Formula	Space group	Theory	Transition temperature Tc calculated with μ* set to 0.10 [K]	Transition temperature Tc calculated with μ* set to 0.16 [K]
lanthanum hexaboride	Pm-3m	r²SCAN	0.00	0.00
InSnSb	P3m1	r²SCAN	2.5	1.2
Mg3Rh4Si	I4/mmm	r²SCAN	0.00	0.00
cubic Laves phase TaCr2	-	r²SCAN	10	5.8
WNiP2	P63/mmc	r²SCAN	0.00	0.00
Mg2RhAu	P4/mmm	PBEsol with spin–orbit coupling	0.00	0.00
Zr3Hg	Pm-3n	r²SCAN	0.16	0.00
LaAuIn	P-62m	PBEsol with spin–orbit coupling	0.00	0.00
CaTaIr2Al	I-4m2	r²SCAN	1.5	0.45
Rh2Ga9	Pc	GGA-PBEsol	1.7	0.58
La2MgNi2	P4/mbm	r²SCAN	2.8	1.3
IrGe	Pnma	PBEsol with spin–orbit coupling	4.5	2.6